First-principles data

compound; functional; remark; theoretical gap with tail states [eV]
a-InGaZnO_x (In:Ga:Zn = 2:1:3); G₀W₀@r2SCAN; "a learned potential made the glass; larger cells give narrower gaps"; 2.57
amorphous In-Si oxide (In:Si = 5:1); DD-RSH-CAM (Thomas-Fermi range); "a learned potential made the glass; not checked against measurements; this method's gaps are too wide, to judge by measurements on In-Ga-Zn oxides; larger cells give narrower gaps"; 4.03
amorphous-phase ZnSnO3; DD-PBE0 on r2SCAN+rVV10 cells; a learned potential made the glass; 3.04
a-InWO_x (In:W = 14:1); DD-RSH-CAM (Thomas-Fermi range); "a learned potential made the glass; not checked against measurements; this method's gaps are too wide, to judge by measurements on In-Ga-Zn oxides; larger cells give narrower gaps"; 3.52
amorphous In-Ga oxide (In:Ga = 3:1); G₀W₀@r2SCAN; "a learned potential made the glass; larger cells give narrower gaps"; 2.54
amorphous-phase WO3; r2SCAN+rVV10; a learned potential made the glass; 2.71
a-InAlO_x (In:Al = 2:1); HSE; "a learned potential made the glass; not checked against measurements; this method's gaps are too narrow, to judge by measurements on In-Ga-Zn oxides; larger cells give narrower gaps"; 2.67
a-InZnO_x (In:Zn = 5:1); HISS; "a learned potential made the glass; larger cells give narrower gaps"; 2.76
a-GaZnO_x (Ga:Zn = 1:2); DD-PBE0; "a learned potential made the glass; larger cells give narrower gaps"; 3.98
amorphous SnO2; HSE06 on r2SCAN+rVV10 cells; a learned potential made the glass; 2.26
amorphous-phase Ta3N5; DD-PBE0 on r2SCAN+rVV10 cells; a learned potential made the glass; 2.14
amorphous Ta2O5; HSE06 on r2SCAN+rVV10 cells; a learned potential made the glass; 4.81